{"compound": "C2 Si1 Ti1", "space_group": "P6₃mc, No. 186", "method": "MACE-MPA-0 (machine-learned potential)", "elastic constant C44 [GPa]": 63.15}
{"compound": "Hf2 S6 Ti1", "space_group": "C2/m, No. 12", "method": "rev-vdW-DF2", "volume [Å³ per atom]": 20.9}
{"compound": "Br1 C4 I3 Y4", "system": "2D slab", "method": "DFT (r2SCAN)", "remark": "doubtful: it includes the strain energy of another functional's geometry", "energy of mixing from YCI and YCBr as such sheets [meV/atom]": 1.046}
{"compound": "(11-20)-oriented Al2 As3 Ga1 surface", "space_group": "P3m1, No. 156", "system": "8.0 Å film", "method": "DFT (r2SCAN)", "ionization potential [eV]": 5.51}